Computed values

Crystal	System	Theory	Remark	Result
a-SiO₂ (4.1 Si-CH₃/nm²)	reacted H2O2 (split into OH (on Si) and CH4O (with CH3 from the slab, with no bond to the surface)), surface coverage 0.69 nm⁻²	r2SCAN on r2SCAN+rVV10 geometries	one small patch, and a learned potential made the glass; other products may be lower	E_vac(with adsorbate) − E_vac(without adsorbate) 0.21 eV
gas-phase reaction HfCl3(dmp) → HfCl3 + dmp	dmp: 3-dimethylaminopropyl	PBE0-D3(BJ)	not checked against measurements	reaction enthalpy for bond cleavage at 298 K 381.4 kJ/mol; ΔS_rxn at 298 K and 1 bar 218 J/(mol K)